First-principles data

Q: What does r²SCAN give for monoclinic Ba2Co5Ge4 [C2/m]?
A: The volume dependence of the magnetic moment, ∂ln m/∂ln V is 1.70 and the inverse volume compressibility is 63.9 GPa.

Q: What does r²SCAN give for trigonal CaCrTeO6 [P-31c]?
A: The elastic constant C11 is 258 GPa, the elastic constant C12 is 121 GPa, the elastic constant C13 is 59.0 GPa, the elastic constant C33 is 124 GPa, the elastic constant C44 is 46.3 GPa and the elastic constant C15 is 16.3 GPa.

Task: estimate the r2SCAN+U result for tetragonal Ca2EuCu2O4Cl2 [I4/mmm].
Answer: magnetization M 0.00 Bohr magnetons per atom

Task: estimate the r²SCAN result for LaAmN2 [R-3m].
Answer: DOS at the Fermi level (SOC included) 0.76 per eV per atom